First-principles data

With HSE06, we obtain for triclinic GaB$_{4}$As$_{3}$PSb (space group #1) a theoretical minimum vertical band gap of 2.369 eV.
Calculations on tetragonal Na$_{2}$CuAsS$_{4}$ (space group #121) with r²SCAN yield a theoretical minimum vertical band gap of 1.029 eV.
With HSE06, we obtain for CaSrGe (space group F-43m) a theoretical minimum vertical band gap of 0.925 eV and a directionally averaged hole effective mass (harmonic mean) of 0.570 m_0.
Calculations on HgHfF6 (space group R-3) with LDA yield a theoretical minimum vertical band gap of 4.098 eV.